Computed values

crystal	space group	functional	result
FeCo2Ni	P-6m2	DFT-r2SCAN	net magnetic moment 1.72 μB/atom
HfWO5	Pmm2	WC	volume 14.1 Å³/atom
Ba2ZrPbO6	P4/mmm	SevenNet-l3i5 (machine-learned potential)	lowest optical phonon at the zone centre (negative if imaginary) -46.56 cm⁻¹
Ga2AlAs3	Imm2	revPBE	lowest optical phonon at the zone centre (negative if imaginary) 74.55 cm⁻¹